- NiPtRuU (Pmmm): DFT (r2SCAN) plasma frequency 2.92 eV, v_F,rms 2.45 ×10⁵ m/s, interconnect figure of merit ρλ 18.7 ×10⁻¹⁶ Ω m², minimum plasma energy ħω_p 2.62 eV, largest principal plasma frequency 3.10 eV, ρλ product along the best axis 16.5 ×10⁻¹⁶ Ω m²
- Ba4PdPt (C2/c): r2SCAN+rVV10 plasma frequency 2.19 eV, v_F,rms 4.00 ×10⁵ m/s, interconnect figure of merit ρλ 43.0 ×10⁻¹⁶ Ω m², minimum plasma energy ħω_p 1.81 eV, largest principal plasma frequency 2.39 eV, ρλ product along the best axis 36.9 ×10⁻¹⁶ Ω m²
- PSb3Te4Y8 (R-3m): r2SCAN+rVV10 plasma frequency 3.54 eV, v_F,rms 5.66 ×10⁵ m/s, interconnect figure of merit ρλ 23.6 ×10⁻¹⁶ Ω m², minimum plasma energy ħω_p 3.21 eV, largest principal plasma frequency 3.70 eV, ρλ product along the best axis 21.7 ×10⁻¹⁶ Ω m²
- Y2Ru3Sn5 (Ibam): DFT (r2SCAN) plasma frequency 1.36 eV, v_F,rms 2.60 ×10⁵ m/s, interconnect figure of merit ρλ 74.4 ×10⁻¹⁶ Ω m², minimum plasma energy ħω_p 0.99 eV, largest principal plasma frequency 1.61 eV, ρλ product along the best axis 55.2 ×10⁻¹⁶ Ω m²
- Ga4PdRh2Y (R-3m): DFT (r2SCAN) plasma frequency 4.60 eV, v_F,rms 5.57 ×10⁵ m/s, interconnect figure of merit ρλ 14.7 ×10⁻¹⁶ Ω m², minimum plasma energy ħω_p 2.77 eV, largest principal plasma frequency 5.28 eV, ρλ product along the best axis 11.8 ×10⁻¹⁶ Ω m²
- ZnInSb (Pnma): r2SCAN+rVV10 plasma frequency 1.36 eV, v_F,rms 4.64 ×10⁵ m/s, interconnect figure of merit ρλ 135 ×10⁻¹⁶ Ω m², minimum plasma energy ħω_p 0.98 eV, largest principal plasma frequency 1.70 eV, ρλ product along the best axis 97.1 ×10⁻¹⁶ Ω m²
- C4Fe11Mo (P1): DFT (r2SCAN) plasma frequency 1.76 eV, v_F,rms 1.49 ×10⁵ m/s, interconnect figure of merit ρλ 26.2 ×10⁻¹⁶ Ω m², minimum plasma energy ħω_p 1.67 eV, largest principal plasma frequency 1.83 eV, ρλ product along the best axis 24.6 ×10⁻¹⁶ Ω m²
- NiZr4S8 (C2/m): DFT (r2SCAN) plasma frequency 1.35 eV, v_F,rms 2.21 ×10⁵ m/s, interconnect figure of merit ρλ 66.3 ×10⁻¹⁶ Ω m², minimum plasma energy ħω_p 1.13 eV, largest principal plasma frequency 1.58 eV, ρλ product along the best axis 46.4 ×10⁻¹⁶ Ω m²
- GaIrMnPt (I-4m2): DFT (r2SCAN) plasma frequency 3.50 eV, v_F,rms 5.73 ×10⁵ m/s, interconnect figure of merit ρλ 24.5 ×10⁻¹⁶ Ω m², minimum plasma energy ħω_p 3.03 eV, largest principal plasma frequency 4.29 eV, ρλ product along the best axis 17.2 ×10⁻¹⁶ Ω m²
- Nb3Te2Se4 (P3m1): r2SCAN+rVV10 plasma frequency 1.36 eV, v_F,rms 2.06 ×10⁵ m/s, interconnect figure of merit ρλ 62.6 ×10⁻¹⁶ Ω m², minimum plasma energy ħω_p 0.06 eV, largest principal plasma frequency 1.66 eV, ρλ product along the best axis 41.8 ×10⁻¹⁶ Ω m²
- Mn5TaV4 (P4/mmm): DFT (r2SCAN) plasma frequency 2.44 eV, v_F,rms 2.39 ×10⁵ m/s, interconnect figure of merit ρλ 23.7 ×10⁻¹⁶ Ω m², minimum plasma energy ħω_p 1.12 eV, largest principal plasma frequency 2.89 eV, ρλ product along the best axis 17.5 ×10⁻¹⁶ Ω m²
- Ba2Cu3 (R-3m): DFT (r2SCAN) plasma frequency 3.38 eV, v_F,rms 4.99 ×10⁵ m/s, interconnect figure of merit ρλ 22.4 ×10⁻¹⁶ Ω m², minimum plasma energy ħω_p 3.29 eV, largest principal plasma frequency 3.56 eV, ρλ product along the best axis 20.5 ×10⁻¹⁶ Ω m²
- DyPtGe (Pnma): DFT (r2SCAN) plasma frequency 4.01 eV, v_F,rms 5.47 ×10⁵ m/s, interconnect figure of merit ρλ 17.7 ×10⁻¹⁶ Ω m², minimum plasma energy ħω_p 3.43 eV, largest principal plasma frequency 4.87 eV, ρλ product along the best axis 11.9 ×10⁻¹⁶ Ω m²
- Fe7Ir (P4/mmm): DFT (r2SCAN) plasma frequency 5.11 eV, v_F,rms 4.33 ×10⁵ m/s, interconnect figure of merit ρλ 10.5 ×10⁻¹⁶ Ω m², minimum plasma energy ħω_p 5.04 eV, largest principal plasma frequency 5.26 eV, ρλ product along the best axis 10.3 ×10⁻¹⁶ Ω m²
- Ag15In4Sb (P4/mmm): DFT (r2SCAN) plasma frequency 6.71 eV, v_F,rms 10.5 ×10⁵ m/s, interconnect figure of merit ρλ 12.0 ×10⁻¹⁶ Ω m², minimum plasma energy ħω_p 6.03 eV, largest principal plasma frequency 7.03 eV, ρλ product along the best axis 11.1 ×10⁻¹⁶ Ω m²
- InTeSe3 (P21/m): r2SCAN+rVV10 plasma frequency 1.32 eV, v_F,rms 4.31 ×10⁵ m/s, interconnect figure of merit ρλ 125 ×10⁻¹⁶ Ω m², minimum plasma energy ħω_p 0.25 eV, largest principal plasma frequency 2.09 eV, ρλ product along the best axis 50.6 ×10⁻¹⁶ Ω m²
- Ga2SiTi3Zr3 (P-62m): DFT (r2SCAN) plasma frequency 1.94 eV, v_F,rms 1.79 ×10⁵ m/s, interconnect figure of merit ρλ 24.9 ×10⁻¹⁶ Ω m², minimum plasma energy ħω_p 1.71 eV, largest principal plasma frequency 2.33 eV, ρλ product along the best axis 19.2 ×10⁻¹⁶ Ω m²
- Ni3Sc2Si (R-3m): DFT (r2SCAN) plasma frequency 4.50 eV, v_F,rms 4.73 ×10⁵ m/s, interconnect figure of merit ρλ 11.9 ×10⁻¹⁶ Ω m², minimum plasma energy ħω_p 3.67 eV, largest principal plasma frequency 5.82 eV, ρλ product along the best axis 7.84 ×10⁻¹⁶ Ω m²
- Al2LaMgPd4 (R-3m): DFT (r2SCAN) plasma frequency 4.88 eV, v_F,rms 5.96 ×10⁵ m/s, interconnect figure of merit ρλ 13.4 ×10⁻¹⁶ Ω m², minimum plasma energy ħω_p 3.87 eV, largest principal plasma frequency 5.32 eV, ρλ product along the best axis 11.4 ×10⁻¹⁶ Ω m²
- CuLa2Pd3Si4 (P-4m2): DFT (r2SCAN) plasma frequency 4.79 eV, v_F,rms 6.36 ×10⁵ m/s, interconnect figure of merit ρλ 14.0 ×10⁻¹⁶ Ω m², minimum plasma energy ħω_p 3.65 eV, largest principal plasma frequency 5.26 eV, ρλ product along the best axis 11.7 ×10⁻¹⁶ Ω m²
- Sr2Zn2In (C2/c): DFT (r2SCAN) plasma frequency 2.69 eV, v_F,rms 4.19 ×10⁵ m/s, interconnect figure of merit ρλ 30.7 ×10⁻¹⁶ Ω m², minimum plasma energy ħω_p 2.47 eV, largest principal plasma frequency 2.97 eV, ρλ product along the best axis 26.9 ×10⁻¹⁶ Ω m²
- BiLiYb (P63mc): r2SCAN+rVV10 plasma frequency 0.87 eV, v_F,rms 2.05 ×10⁵ m/s, interconnect figure of merit ρλ 154 ×10⁻¹⁶ Ω m², minimum plasma energy ħω_p 0.73 eV, largest principal plasma frequency 0.93 eV, ρλ product along the best axis 140 ×10⁻¹⁶ Ω m²
- CaCuGa4 (Cmcm): DFT (r2SCAN) plasma frequency 5.51 eV, v_F,rms 8.81 ×10⁵ m/s, interconnect figure of merit ρλ 15.4 ×10⁻¹⁶ Ω m², minimum plasma energy ħω_p 5.15 eV, largest principal plasma frequency 6.15 eV, ρλ product along the best axis 13.5 ×10⁻¹⁶ Ω m²
- Ni8Ge2Si (C2/m): DFT (r2SCAN) plasma frequency 4.06 eV, v_F,rms 3.28 ×10⁵ m/s, interconnect figure of merit ρλ 10.5 ×10⁻¹⁶ Ω m², minimum plasma energy ħω_p 3.56 eV, largest principal plasma frequency 4.38 eV, ρλ product along the best axis 9.22 ×10⁻¹⁶ Ω m²